Compound & Space group & Method & Result \\
\hline
LiK$_{2}$CsI$_{4}$ & Cmcm, #63 & r2SCAN+rVV10 & average atomic basin volume of cesium from Bader analysis 43.1 Å3; average atomic basin volume of potassium from Bader analysis 22.4 Å3; average atomic basin volume of lithium from Bader analysis 4.2 Å3; average atomic basin volume of iodine from Bader analysis 62.3 Å3 \\
MoNb$_{2}$TaTi & P2$_{1}$/m, #11 & r2SCAN & average atomic basin volume of titanium from Bader analysis 11.6 Å3; average atomic basin volume of tantalum from Bader analysis 19.2 Å3; average atomic basin volume of niobium from Bader analysis 17.4 Å3; average atomic basin volume of molybdenum from Bader analysis 20.6 Å3 \\
Pt$_{3}$RhSr$_{2}$Sb$_{4}$ & P$\bar{4}$m2, #115 & r2SCAN & average atomic basin volume of strontium from Bader analysis 19.1 Å3; average atomic basin volume of rhodium from Bader analysis 22.1 Å3; average atomic basin volume of platinum from Bader analysis 26.0 Å3; average atomic basin volume of antimony from Bader analysis 23.3 Å3 \\
V$_{2}$RbCs$_{3}$Br$_{9}$ & C2/m, #12 & r2SCAN+U+rVV10 & average atomic basin volume of cesium from Bader analysis 39.8 Å3; average atomic basin volume of rubidium from Bader analysis 26.7 Å3; average atomic basin volume of vanadium from Bader analysis 11.3 Å3; average atomic basin volume of bromine from Bader analysis 38.2 Å3 \\